## ZrAl in Cmcm, C<sub>i</sub>–Va<sub>Zr</sub>, in a hole beside the vacant site
r²SCAN results
remark: not checked against measurements
formation energy relative to that of another arrangement of the same pair: -0.70 eV
formation energy relative to that of C's most stable site (extreme Zr-rich limit, where a native defect costs no energy): 3.45 eV
formation energy relative to that of C's most stable site (extreme Al-rich limit, where a native defect costs no energy): 2.11 eV
formation energy relative to that of C's most stable site (chemical potentials midway between their two extremes): 2.78 eV